Computed values

* RbSnInCl6 [P312]: HSE calculated band gap 3.83 eV
* TaCo2Al [Fm-3m]: r²SCAN lattice constant a 5.922 Å [measured: a = 5.927 Å (L2_1 (Heusler))]
* ordered Al0.5In0.5GaO3 [P31]: r2SCAN+D3(BJ) mean electron mass 0.36 electron masses
* MgGa2 [P63/mmc], (0001)-oriented surface, 10.2 Å film: HSE density of states within about 0.2 eV of the Fermi level 0.281 states/eV per atom
* Mg2LaNbN4 [Pmn21], point defect Ce_La, 1 in 4: GGA-PBEsol substitution energy 0.49 eV
* InSiTe3, neutral point defect Va_Te in a sheet, 30-atom cell: GGA-PBEsol (remark: doubtful) electron affinity 4.28 eV
* GeSi4C2 [Cm]: GGA-PBEsol density of states within about 0.4 eV of the Fermi level 0.202 states/eV per atom
* CdZn3S4 [Cm]: HSE lattice constant a 14.50 Å, lattice constant b 3.906 Å, lattice constant c 6.793 Å, density 4.259 g/cm³, mean distance to the nearest neighbour 2.372 Å, β of the conventional cell 117.7 °